{"formula": "SiC", "sg": "P63mc", "case": "substitutional N on the Si site at the (4,1) stacking fault on the (0001) plane, charge state +1 in 4H, measured from its bulk cubic site on whichever side of the polar fault is lower in energy, Zhdanov numbers listed towards the Si-terminated face", "xc": "r²SCAN (VASP)", "remark": "not checked against measurements; uncertain by about 0.005 eV from the potential step across the fault", "site energy (0.3 Å from the fault's middle towards the cation face, in cubic stacking) [eV]": 0.121, "site energy (2.2 Å from the fault's middle towards the anion face, in cubic stacking) [eV]": 0.052, "site energy (2.8 Å from the fault's middle towards the cation face, in hexagonal stacking) [eV]": 0.197, "site energy (4.7 Å from the fault's middle towards the anion face, in cubic stacking) [eV]": -0.018, "site energy (10.4 Å from the fault's middle towards the cation face, in hexagonal stacking) [eV]": 0.132}
{"formula": "Ge", "sg": "Fd-3m", "case": "interstitial Na at the intrinsic stacking fault on (111), charge +1, relative to its lowest site in the bulk", "xc": "PBEsol on rescaled r²SCAN geometries (VASP)", "remark": "not checked against measurements", "site energy (1.6 Å from the fault's middle, beside 6 Ge) [eV]": -0.524}
{"formula": "Si", "sg": "Fd-3m", "case": "interstitial argon at an intrinsic stacking fault on the (111) plane, q = 0, with respect to the lowest-energy site in the bulk", "xc": "HSE06 on r²SCAN geometries (VASP)", "remark": "not checked against measurements", "site energy (1.6 Å from the fault's middle, beside 6 Si) [eV]": -1.677}
{"formula": "GaP", "sg": "F-43m", "case": "zirconium on a gallium site at an antiphase domain boundary lying on (110), after in-plane sliding from the ideal configuration, defect charge +1, with respect to the same defect in the bulk", "xc": "r²SCAN (VASP)", "remark": "not checked against measurements; the reference site may not be converged", "site energy (0.9 Å from the fault's middle, beside 3 P and 1 Ga) [eV]": 0.577, "site energy (2.9 Å from the fault's middle, beside 4 P) [eV]": -0.138, "site energy (4.9 Å from the fault's middle, beside 4 P) [eV]": -0.038, "site energy (6.8 Å from the fault's middle, beside 4 P) [eV]": -0.033}
{"formula": "GaAs", "sg": "F-43m", "case": "arsenic on a gallium site at an antiphase domain boundary lying on (110), after in-plane sliding from the ideal configuration, defect charge 0, with respect to the same defect in the bulk", "xc": "r²SCAN (VASP)", "remark": "not checked against measurements; the reference site may not be converged", "site energy (0.9 Å from the fault's middle, beside 1 Ga and 3 As) [eV]": -0.335, "site energy (3.0 Å from the fault's middle, beside 4 As) [eV]": -0.181, "site energy (5.0 Å from the fault's middle, beside 4 As) [eV]": -0.008, "site energy (7.0 Å from the fault's middle, beside 4 As) [eV]": -0.084}
{"formula": "Ag", "sg": "Fm-3m", "case": "Se substituting for Ag at the (111) coherent twin boundary, relative to the bulk site", "xc": "PBEsol on rescaled r²SCAN geometries (VASP)", "remark": "not checked against measurements", "site energy (0.0 Å from the fault's middle, in hexagonal stacking) [eV]": -0.044, "site energy (2.4 Å from the fault's middle, in cubic stacking) [eV]": -0.042}
{"formula": "InSb", "sg": "F-43m", "case": "Sb-site Ge at the (111) ISF, charge state -1, relative to its bulk site on the lower-energy side of the polar fault", "xc": "PBEsol on rescaled r²SCAN geometries (VASP)", "remark": "not checked against measurements; uncertain by about 0.005 eV from the potential step across the fault", "site energy (0.5 Å from the fault's middle towards the anion face, in hexagonal stacking) [eV]": 0.039, "site energy (3.3 Å from the fault's middle towards the cation face, in hexagonal stacking) [eV]": 0.023, "site energy (4.3 Å from the fault's middle towards the anion face, in cubic stacking) [eV]": 0.012}
{"formula": "AlSb", "sg": "F-43m", "case": "V_Sb at the (111) ISF, charge state +1, relative to its bulk site on the lower-energy side of the polar fault", "xc": "PBEsol on rescaled r²SCAN geometries (VASP)", "remark": "not checked against measurements; the reference site may not be converged; a lower structure may be missing; uncertain by about 0.005 eV from the potential step across the fault", "site energy (0.5 Å from the fault's middle towards the anion face, in hexagonal stacking) [eV]": -0.074, "site energy (3.1 Å from the fault's middle towards the cation face, in hexagonal stacking) [eV]": -0.119}
{"formula": "Al", "sg": "Fm-3m", "case": "Al-site Ru at the (111) ISF, relative to the bulk site", "xc": "r²SCAN (VASP)", "remark": "not checked against measurements; the reference site may not be converged", "site energy (1.2 Å from the fault's middle, in hexagonal stacking) [eV]": 0.079, "site energy (3.5 Å from the fault's middle, in cubic stacking) [eV]": 0.126, "site energy (5.8 Å from the fault's middle, in cubic stacking) [eV]": -0.077, "site energy (10.4 Å from the fault's middle, in cubic stacking) [eV]": -0.045}
{"formula": "InP", "sg": "F-43m", "case": "In-site Al at the (111) ISF, charge state 0, relative to its bulk site", "xc": "HSE06 on r²SCAN geometries (VASP)", "remark": "not checked against measurements", "site energy (0.4 Å from the fault's middle towards the cation face, in hexagonal stacking) [eV]": 0.010, "site energy (3.0 Å from the fault's middle towards the anion face, in hexagonal stacking) [eV]": 0.014, "site energy (3.9 Å from the fault's middle towards the cation face, in cubic stacking) [eV]": -0.004}
{"formula": "Al3Sc", "sg": "Pm-3m", "case": "palladium on an aluminum site at an antiphase domain boundary lying on (111), displacement vector 1/2[1-10], relative to its bulk site", "xc": "PBEsol on rescaled r²SCAN geometries (VASP)", "remark": "not checked against measurements", "site energy (1.1 Å from the fault's middle, beside 8 Al and 4 Sc) [eV]": 0.241, "site energy (1.1 Å from the fault's middle, beside 9 Al and 3 Sc) [eV]": 0.134}
{"formula": "Au", "sg": "Fm-3m", "case": "interstitial carbon at an intrinsic stacking fault on the (111) plane, relative to the most stable bulk site", "xc": "RPBE on rescaled r²SCAN geometries (VASP)", "remark": "not checked against measurements", "site energy (0.0 Å from the fault's middle, beside 6 Au) [eV]": -0.161}